DFT results

| crystal | case | method | remark | log10 of the reactive uptake coefficient at 300 °C, excluding site blocking by the layer |
|---|---|---|---|---|
| the reaction CH3OH* → CH2OH* + H* on Mo(110) precovered with 5.3 Cl per nm² | 1.12 nm² cell | harmonic transition-state theory on optB88-vdW//rev-vdW-DF2 | the same calculation in rev-vdW-DF2 missed its lab check on clean surfaces' barriers; the barrier may be too high, as the path starts above the reactants' lowest state; any barrier to entering the layer is left out | -6.1 |
| reaction Rh(hfac)(CO)2* → Rh(CO)2* + hfac* on Rh(111) precovered with 2.5 I per nm² | 1.57 nm² cell, hfac: hexafluoroacetylacetonate | harmonic transition-state theory on RPBE//rev-vdW-DF2 | the barrier may be too high, as the path starts above the reactants' lowest state | -13.8 |